Calculated properties

a mean-field microkinetic model on r2SCAN+rVV10//rev-vdW-DF2 (worse than guessing on published processes) run on thermal ALD of TiAl on Al-terminated γ-TiAl(110) from Ti(CH3CH(CH3)O)4, then Al(CH3CH(CH2)CH3)3, doses: 10 Pa for 2 s then 100 Pa for 10 s, with 5 s purges (remark: this model missed its lab check; the model has no sink for the precursor's carbon, so any that stays limits growth; saturation is unsure, as dense layers rebuild the surface; the slab's lower magnetic state isn't used; no growth of TiAl, with solid TiC favoured; that may be false, as this functional puts deposition too far uphill; the co-reactant alone keeps depositing its own metal; not yet steady) finished: net Al growth per cycle (400 °C) = 0.027 atoms/nm²
binary-encounter-Bethe (BEB) theory on G0W0 levels//ωB97X-D3(BJ) run on gaseous iPrOH, name: isopropanol (remark: this method missed its lab check) finished: peak total electron-impact ionization cross section = 10.6 Å²
PBEsol run on Ru [No. 225], under [110] uniaxial tensile stress (remark: not checked against measurements; in r2SCAN an instability sets in before the peak) finished: engineering tensile strain at the peak stress = 15 %
HSE06-D3(BJ)//r2SCAN+rVV10 run on hydroxylated anatase TiO2(001), with 4.7 terminal OH per nm², reaction O-H* + O-Ti(C5Me5)(OMe)2* → (O)2Ti(C5Me5)(OMe)* + MeOH (later ligand exchange; following O-H* + Ti(C5Me5)(OMe)3 → O-Ti(C5Me5)(OMe)2* + MeOH; the grafted Ti is bonded to one O of the surface), 1.28 nm² cell (remark: r2SCAN+rVV10 missed its lab check on barriers; a lower path may exist) finished: activation barrier = 0.46 eV, reverse barrier (from the adsorbed products) = 0.33 eV, overall barrier (largest rise from any state to a later one, desorption included) = 0.48 eV
HSE06-D3(BJ)//r2SCAN+rVV10 run on α-quartz SiO2(0001) with 9.7 F per nm², etch step (*O)SiF3 + *Si-F → *O-*Si + SiF4(g) (SiF4 leaving, with a neighbour's F; once the site has reacted with 1 HF), 1.44 nm² cell (remark: r2SCAN+rVV10 missed its lab check on desorption) finished: reaction energy (to the separated products) = 2.65 eV
RPBE//r2SCAN+rVV10 run on Br-substituted, OH-terminated amorphous Al2O3 (rearranged, 0.9 OH nm⁻² replaced), surface area of 1.11 nm² per cell (remark: a rebuilt layer, which a real surface needn't reach; one patch of a glass that a learned potential made) finished: shift of the vacuum level from the unmodified surface (against the potential deep in the slab) = 0.70 eV
PBEsol on HSE06 geometries run on GaN, Nb substitutional on Ga (NbGa), charge 0, spin 1, about C3v symmetry, nucleus: Ga with 4 N at 1.93 to 1.95 Å, 3.24 Å from the atom with the most spin, mean of 6 alike finished: quadrupole coupling eQVzz/h of ⁶⁹Ga = -4.63 MHz, net spin on the atom (in its Voronoi cell) = 0.015 electrons
PW6B95-D3(BJ)//ωB97X-D3(BJ) run on oxidative addition IrH(PF3)3(g) + CH3CH2I(g) → IrH(C2H5)I(PF3)3(g) (remark: the same calculation in ωB97M-V missed its lab check on transition metals' reaction enthalpies) finished: reaction enthalpy at 298 K = -128.2 kJ/mol